When tetragonal GaPdBaGe₂ (I4̄m2) is calculated with r²SCAN, the ⟨V_Bader⟩(Ba) is 25.2 Å3, the ⟨V_Bader⟩(Pd) is 21.6 Å3, the ⟨V_Bader⟩(Ga) is 17.8 Å3 and the ⟨V_Bader⟩(Ge) is 21.9 Å3.
We ran r²SCAN shifted to the HSE06 gap on AgPaVS4 (Imma) and found that its refractive index in the long-wavelength limit is 2.84, its high-frequency dielectric constant ε∞ is 8.07, its refractive index at a wavelength of 589 nm is 3.33, its Δn (long-wavelength limit) is 0.200, its birefringence (λ = 589 nm) is 0.406 and its optical absorption edge at 1 μm⁻¹ (direct transitions only) is 1.67 eV.